Simulation summary

Crystal  Symmetry  Theory  Lowest zone-centre optic mode frequency (negative when imaginary) [cm^-1]
Nb₂TaP₃  Imm2  PET-OMat-S (machine-learned potential)  64.33
HfSiSe₄  P4̄m2  PBE  44.51